Simulation summary

hydroxylated bixbyite Y2O3(111), with 3.1 bridging OH per nm², Zn atom (in C2H5Zn; bonded to C, and to 2 O of the surface) of the adsorbed product of the step O-H* + ZnEt2 → O-ZnEt* + C2H6, coverage 0.52 per nm²
functional: r²SCAN ΔSCF on r²SCAN+rVV10 geometries
remark: its lab check passed, but had no case like this; its calibration, in a metal, may not carry over; the product may have lower forms
Zn 2p3/2 BE (vs. E<sub>vac</sub> of the adsorbate-free surface, one-point calibration to experiment): 1025.94 eV

fluorinated wurtzite-phase ZnO(10-10) carrying 11.9 F/nm², surface Zn atom (bonded to 2 O and 2 F, and to O of the adsorbate; 1.0 Å below the adsorbate-free surface's top heavy atom) beside intact adsorbed RuO4, areal coverage of 0.75 per square nanometer
functional: PBEsol ΔSCF on r²SCAN+rVV10 geometries
remark: its lab check passed, but had no case like this; the surface is metastable, as it has a lower form; its calibration, in a metal, may not carry over
Zn 2p3/2 BE (vs. E<sub>vac</sub> of the adsorbate-free surface, one-point calibration to experiment): 1027.81 eV